Computed values

LaTe2 (Pma2), electrons / HSE06 + SOC / Seebeck coefficient at 300 K (doping 1e+18 per cm³) 130 μV/K / Seebeck coefficient at 300 K (doping 1e+19 per cm³) 114 μV/K / Seebeck coefficient at 300 K (doping 1e+20 per cm³) -84 μV/K / Seebeck coefficient at 300 K (doping 1e+21 per cm³) -40 μV/K